First-principles data

We ran HSE06 on Ba3YRh2O9 [P-3m1, No. 164] and found that its calculated band gap is 0.5 eV.

When InGaP2(001) covered by NiGa is calculated with r2SCAN with HSE06 band edges (remark: this method failed a lab check: a barrier's change between two contacts on one III–V crystal; this method failed a lab check: a barrier's change between two nitrides or other such compounds on Si or Ge), the n-type barrier height is 0.77 eV and the p-type barrier height is 0.96 eV.

We ran r²SCAN on Sr2RhIr2 [Immm] and found that its iridium electric field gradient (V_zz) is -15.2 ×10²¹ V/m², its (V_xx − V_yy)/V_zz at the Ir site is 0.13, its absolute value of the nuclear quadrupole coupling constant of iridium is 299 MHz and its highest nuclear quadrupole resonance frequency of iridium is 150 MHz.

We ran HSE06 on diffusion of interstitial nitrogen in monoclinic ZrO2 [P21/c, No. 14] (triply negative) (remark: The forms with the most distant displaced atom had only the larger supercell's lighter search, so a lower path is likelier than usual) and found that its migration barrier E_m in the [0 0 1] direction is 1.21 eV.

When LaNi2Pt [R-3m, No. 166] is calculated with r²SCAN, the platinum electric field gradient (V_zz) is 31.0 ×10²¹ V/m² and the (V_xx − V_yy)/V_zz at the Pt site is 0.00.

We ran r2SCAN + SOC on Ti3Mn2 [P4/mmm, No. 123] and found that its magneto-crystalline anisotropy energy density K_MCA is -0.041 MJ/m³ and its MAE is -0.0092 meV per magnetic atom.

We ran r2SCAN+rVV10 on PtP2S6 [C2] and found that its RMS atomic displacement (S, a axis, 298 K) is 0.095 Å, its rms vibrational amplitude of S in the b direction at 298 K is 0.096 Å and its root-mean-square displacement of sulfur along the c axis at 298 K is 0.118 Å.

When LaIrCu4 [Cmmm, No. 65] is calculated with r²SCAN, the absolute value of the nuclear quadrupole coupling constant of iridium is 573 MHz and the highest nuclear quadrupole resonance frequency of iridium is 319 MHz.